First-principles data

crystal; space group; system; functional; remark; result
TiSi; Pnma; Re migration by the interstitial mechanism, axes b < c < a; r2SCAN; -; "Bader charge of Re (at the transition state) -1.27 e; magnetic moment of Re (at the transition state) 0 μB; relaxation volume (at the transition state) 24.4 Å³; shortest Re-Ti distance (at the transition state) 2.11 Å; shortest Re-Si distance (at the transition state) 2.33 Å"
Re atom occupying an Ta site in amorphous Ta50N32O18; -; mean value over the sites sampled; r2SCAN; a learned potential made the glass; "Bader charge of Re 0.22 e; Bader volume of Re 16.6 Å³; magnetic moment of Re 0 μB; distance from Re to its nearest atom 2.04 Å"